ordered Mg0.2Cd0.8Te (space group I-4m2), (1110) slab
functional: the study of adsorption in HSE06 (starting from r²SCAN+rVV10's structures)
CO adsorption energy (HSE06): -0.36 eV

YCo3B2 (space group P6/mmm)
functional: r2SCAN meta-GGA
shear elastic modulus: 139 GPa
tensile modulus: 340 GPa